[TM] MoN (P6_3/mmc), +2.4% uniaxial strain along [1-100]: density of states within about 0.2 eV of the Fermi energy = 0.385 states/eV per atom
[GGA-PBEsol] Ca2SF2 (P-3m1): elastic modulus C33 = 131.6 GPa, elastic modulus C44 = 50.03 GPa, Voigt-Reuss-Hill Poisson ratio ν_VRH = 0.261, polycrystalline P-wave velocity = 6.583 km s⁻¹, transverse sound velocity v_t of the polycrystalline aggregate = 3.742 km s⁻¹, elastic Debye temperature θ_D = 482.2 K
[r²SCAN] PdSc5Si4 (P4/mmm) (remark: doubtful: the cell's symmetry or starting geometry may have kept it from a lower structure): density of states within about 0.2 eV of the Fermi energy = 0.880 states/eV per atom
[GGA-PBEsol] HgMg3S4 (P-43m): VRH shear modulus G = 17.24 GPa, Hill Young's modulus E_H = 47.09 GPa, elastic modulus C11 = 70.91 GPa, elastic modulus C12 = 52.16 GPa, elastic modulus C44 = 25.91 GPa
[HSE] AlHg2CuSe4 (Cm), +1% uniaxial strain along [001]: calculated minimum direct band gap = 0.605 eV
[HSE06+D3] C10H8N2S2 (P2_1/c), at 2 GPa: calculated minimum direct band gap = 3.776 eV, reciprocal of the direction-averaged inverse hole effective mass = 1.077 m0
[mBJ] PtGeS (Pca21): reciprocal of the direction-averaged inverse hole effective mass = 0.431 m0
[TPSS] Al3Ni4MgCa2 (P-4m2), on the lattice of Ca2MgPt4Al3: density of states within about 0.2 eV of the Fermi energy = 0.631 states/eV per atom
[HISS] Ti4PbSiN2 (P2/m): frequency of the lowest Γ-point optical mode (negative values denote imaginary frequencies) = -44.38 cm⁻¹
[r²SCAN] V2Se3 (R-3c) (remark: not the ground state; doubtful): volume = 18 Å3/atom
[SevenNet-0 (machine-learned potential)] CTi2 (P-3m1): elastic modulus C44 = 31.54 GPa, Voigt-Reuss-Hill Poisson ratio ν_VRH = 0.292
[r2SCAN+SOC] Ta2Zr3Hf3N2 (Fmmm) (remark: doubtful: it includes the strain energy of another functional's geometry): ΔH_f = -0.7 eV atom⁻¹
[PBEsol+SOC] FeNi7B4 (Cmm2): net magnetization = 0.2 μB per atom
[GGA-PBEsol] Mg3IrTa4 (Pmmm) (remark: doubtful: it relaxed to a cell whose proportions differ from the given one's by over 8%): density of states within about 0.2 eV of the Fermi energy = 0.751 states/eV per atom, VRH shear modulus G = 53.97 GPa, Hill Young's modulus E_H = 143.8 GPa, Voigt-Reuss-Hill Poisson ratio ν_VRH = 0.332, polycrystalline P-wave velocity = 4.239 km s⁻¹, transverse sound velocity v_t of the polycrystalline aggregate = 2.126 km s⁻¹
[r²SCAN] NaCsBr2 (P4/nmm), -0.75% biaxial strain in the (001) plane: electron effective mass = 0.37 m0
[DFT-LDA] Se (C222_1), -1% uniaxial strain along [010] (remark: doubtful: it relaxed to a cell whose proportions differ from the given one's by over 8%): electron effective mass = 0.87 m0